[r²SCAN] F on O's site in amorphous InGaZnO4, charge -1, as a fluoride ion, with two electrons trapped near it, with F bonded to Ga at 2.01 Å, Zn at 2.09 Å, In at 2.59 Å (remark: a learned potential made the glass; in a larger cell the conduction band may take its electrons): highest harmonic wavenumber of the defect's atoms, with the host held = 351 cm-1, Bader charge of that F = -0.81 e